First-principles data

We ran r2SCAN on the Y-Mo-Co compound Y$_{2}$Mo$_{2}$Co$_{15}$ (R$\bar{3}$m, rhombohedral) and found that its formation energy is -0.02 eV atom⁻¹. When Si$_{3}$C$_{5}$ (P$\bar{4}$3m, cubic) is calculated with r2SCAN, the formation energy is 0.18 eV atom⁻¹.